Computed values

compound, space group, system, method, remark, result
Tl2TaV5O16, Pm, -, DFT-r2SCAN, -, mass density 5.35 g/cm³; signed distance to the hull of all other phases (positive above) 36 meV per atom; energy of cohesion 5.78 eV atom⁻¹
cobalt beryllium silicide (Co₂BeSi), "Fm3̄m, no. 225", hydrogen interstitial, DFT-r2SCAN, in a cell of 16 atoms, H–host binding energy for a single guest atom -1.41 eV; effective volume of one added hydrogen atom 4.0 Å³
Co₃Ni intermetallic, "Pm3̄n, no. 223", -, DFT-r2SCAN, -, magnetization M 1.5 μB/atom
Zn(OH)F, "Pnma, no. 62", (010) surface, DFT-r2SCAN, -, E_surf 0.5 J/m2
manganese cobalt boride (MnCo₂B), "Pnma, no. 62", (110) surface, DFT-r2SCAN, -, E_surf 2.5 J/m2
EuB₂O₄, "C2/c, no. 15", -, DFT-r2SCAN, the magnetic order is undecided, magnetization M 1.0 μB/atom
HoCuO2, P21/c, -, "the study of doping limits (r2SCAN, against HSE06's band edges)", -, p-type pinning level E_pin − E_VBM -0.76 eV; EC − EF at the n-type doping limit 2.08 eV
scandium titanium tungsten carbide (Sc₆Ti₂₀WC₂₆), "Imm2, no. 44", -, DFT-r2SCAN, the magnetic order is undecided, magnetization M 0.0 μB/atom
potassium bismuth oxide (KBiO₂), "C2/c, no. 15", -, BEEF-vdW, -, mass density 5.59 g/cm³; signed distance to the hull of all other phases (positive above) -35 meV per atom
calcium bismuth telluride (Ca₉Bi₂Te₆), "Cmc2₁, no. 36", (130) surface, r2SCAN+rVV10, -, E_surf 0.5 J/m2
MgHf intermetallic, "P6̄m2, no. 187", -, r2SCAN+rVV10, -, bulk modulus 69 GPa
Ca2SF2, P-3m1, (01-11) surface, DFT-r2SCAN, -, VBM depth below vacuum 5.1 eV
lithium copper tantalum selenide (LiCu₂TaSe₄), "P4̄2m, no. 111", -, DFT-HSE06, -, theoretical minimum vertical gap between the valence and conduction bands 2.83 eV
Ag2HgSiTe3Se, Cm, -, "the study of doping limits (r2SCAN+rVV10, against HSE06's band edges)", -, EC − EF at the n-type doping limit 0.39 eV; p-type pinning level E_pin − E_VBM 0.04 eV
Ba₈Ca₃HgSe₄O₂₄, "Pm3̄m, no. 221", -, DFT-r2SCAN, -, cell volume per atom 14 Å^3/atom
ordered CuSe₀.₅S₀.₅, "P4̄m2, no. 115", -, DFT-r2SCAN, -, cell volume per atom 19 Å^3/atom